Simulation summary

Crystal, Symmetry, Case, Method, Energy relative to the unstrained structure [meV atom⁻¹], Mean biaxial stress (tension positive) [GPa]
YScInN3, I4mm, +1.6% biaxial strain in the (001) plane, PBEsol, 5.789, 4.603
Sr2CuInO3S, P4/nmm, +0.8% biaxial strain in the (001) plane, r2SCAN, 1.195, 1.462
ZnAlAsS, R3m, +3% biaxial strain in the (10-10) plane, PET-MAD-S 1.6 (machine-learned potential), 15.58, 3.804
WPt2Cu, P4/mmm, "+1.5% biaxial strain in the (100) plane, other dimensions held", PET-OMAD-S (machine-learned potential), 9.860, 7.116